Computed values

Calculations on a Pca2_1 ZrO2(111) ferroelectric capacitor with Mo(111) electrodes under short-circuit boundary conditions (6 cation planes thick, bcc Mo strained to fit the film, abrupt single-domain model, polarization counted from cubic fluorite, at the interface that the polarization points away from) with r2SCAN+rVV10 (remark: not checked against measurements; the electrode is strained by up to 6.8%) yield a number of contacts per unit area between film O and electrode Mo atoms of 15.3 per nm², a closest O(film)···Mo(electrode) contact of 2.09 Å, an average length of interfacial contacts between O atoms of the film and Mo atoms of the electrode of 2.21 Å, a number of contacts per unit area between film Zr and electrode Mo atoms of 30.6 per nm², a closest Zr(film)···Mo(electrode) contact of 2.93 Å and an average length of interfacial contacts between Zr atoms of the film and Mo atoms of the electrode of 3.49 Å.